Computed values

When an isolated sheet of Se4SnV in C2/m, monoclinic (number of layers: 2) is calculated with r2SCAN+D3(BJ), the work function is 5.8 eV.

When the (110) surface of HgSb2 in I41/amd (10.3 Å film) is calculated with HSE12s, the work function is 4.5 eV.

We ran DFT-HSE06 on the (100) surface of ZrIrCu in Cmcm (4.2 Å film) and found that its work function is 4.6 eV.

We ran HISS on a (100)-oriented film of CaCo2Si2 (≈10 Å thick, Co → Zn substitution at the outermost Co sites) and found that its work function is 4.4 eV.

When the (001) surface of Y6Rh5Ga in Immm (14.5 Å film) is calculated with r2SCAN+rVV10, the work function is 3.5 eV.

When the (11-20) Al2CuNi surface in R3m, rhombohedral (4.1 Å thick film) is calculated with r2SCAN+rVV10, the work function is 4.4 eV.

When the (100) MnPt2Ta surface in I4/mmm, tetragonal (3.9 Å thick film) is calculated with DFT-HSE06, the work function is 4.7 eV.

We ran r2SCAN+SOC on the (11-20) IrPtRh2 surface in R-3m, rhombohedral (4.1 Å thick film) and found that its work function is 4.7 eV.

We ran HSE12s on the (100) Rh2Ti surface in Pnma, orthorhombic (10.5 Å thick film) and found that its work function is 4.1 eV.

When the (010) surface of In2AlF6 in C2/m (7.2 Å film) is calculated with SG4 (remark: doubtful), the work function is 5.4 eV.

We ran r2SCAN+SOC on the (110) TiW3 surface in Fm-3m, cubic (8.9 Å thick film) and found that its work function is 4.8 eV.

When a neutral Se-on-C antisite in a sheet of Ta3CSe3 (28-atom cell) is calculated with BEEF-vdW, the work function is 5.1 eV.

When a (001)-oriented film of Ir2Mo (film thickness ca. 11 Å, {0001} surface in the underlying hexagonal setting) is calculated with DFT-HSE06, the work function is 5.0 eV.

When the (10-11) In4PdPt2 surface in R-3m, rhombohedral (7.2 Å thick film) is calculated with DFT-HSE06, the work function is 4.2 eV.

When the (110) surface of Sr2IrGe in Amm2 (9.5 Å film) is calculated with r2SCAN+SOC, the work function is 3.0 eV.

We ran r2SCAN+D3(BJ) on the (001) Br2I4Rb2Tc surface in C2/m, monoclinic (12.6 Å thick film) and found that its work function is 5.3 eV.

When the (11-20) surface of CoPdNi2 in R3m (6.4 Å film) is calculated with DFT-r2SCAN, the work function is 4.5 eV.

When the (100) AlCuZn2 surface in I4/mmm, tetragonal (7.5 Å thick film) is calculated with DFT-HSE06, the work function is 4.4 eV.

We ran HISS on the (110) Ni3Ti5 surface in P4/mmm, tetragonal (6.3 Å thick film) and found that its work function is 3.8 eV.

When the (110) Co3Si4Zr2 surface in Cmce, orthorhombic (9.6 Å thick film) is calculated with HSE12, the work function is 4.3 eV.

We ran DFT-HSE06 on the (11-20) Ni2PdPt surface in R-3m, rhombohedral (5.3 Å thick film) (remark: doubtful) and found that its work function is 4.5 eV.

We ran DFT-r2SCAN on the (10-10) BaGe2Pd surface in R-3m, rhombohedral (12.4 Å thick film) and found that its work function is 3.4 eV.

When the (100) N2Ru surface in Pnnm, orthorhombic (6.1 Å thick film) is calculated with TM, the work function is 4.7 eV.

When the (10-10) surface of Y3As2Bi in P-3m1 (3.6 Å film) is calculated with DFT-HSE06 (remark: doubtful: this k-mesh is coarse for a metal), the work function is 3.9 eV.

Experiment gives Rb (Im-3m) a work function of 2.1 eV (photoelectric, photocathode table). We ran MS1 on the (001) surface of Rb in I4/mmm (10.7 Å film) and found that its work function is 2.1 eV.

When the (100) surface of Ti2PtAl3 in Cmmm (9.5 Å film) is calculated with r2SCAN+SOC, the work function is 4.1 eV.

When the (110) surface of Ca3Mg2Ag in P4/mmm (5.2 Å film) is calculated with MGGAC (remark: doubtful), the work function is 2.7 eV.

When the (100) AgAu2In2 surface in Pmmn, orthorhombic (9.2 Å thick film) is calculated with OFR2, the work function is 4.5 eV.

When the (110) AuBa2La surface in P4mm, tetragonal (13.8 Å thick film) is calculated with WC, the work function is 1.1 eV.

When the (111) CIn2Y6 surface in Fm-3m, cubic (5.6 Å thick film) is calculated with DFT-r2SCAN, the work function is 3.7 eV.

We ran DFT-r2SCAN on a (10-10)-oriented film of ScZn6Zr2 (t_film ≈ 13 Å, surface ∥ parent {11-20}_hex, In replacing the outermost Zn) and found that its work function is 4.4 eV.

We ran MVS on the (110) AlScZr surface in I4mm, tetragonal (11.1 Å thick film) and found that its work function is 3.6 eV.